| Formula | Symmetry | Functional | Average bond length from La to its 16 closest atoms [Å] |
|---|---|---|---|
| LaNpAu₄Ge₄ | Cmmm | PBEsol | 3.343 |